HfZrN2 [P3m1], Ta substituting for Zr (site 3 of 4), 25% Ta
functional: PBEsol
near-Fermi-level density of states (DOS, window half-width ≈ 0.4 eV): 0.250 states/eV per atom

ordered Ga0.2Al0.8 [P-1], neutral boron interstitial, simulation box of 35 atoms
functional: PBEsol
near-Fermi-level density of states (DOS, window half-width ≈ 0.4 eV): 0.386 states/eV per atom

HfVO4 [Cmmm], neutral vanadium vacancy, simulation box of 24 atoms
functional: PBE
near-Fermi-level density of states (DOS, window half-width ≈ 0.4 eV): 0.226 states/eV per atom
net spin magnetic moment per cell: 0.001 μB
maximum spin magnetic moment on a single atom: 0.000 μB

TiHfCN [P4/mmm], neutral nitrogen vacancy, simulation box of 32 atoms
functional: PBEsol
near-Fermi-level density of states (DOS, window half-width ≈ 0.4 eV): 0.269 states/eV per atom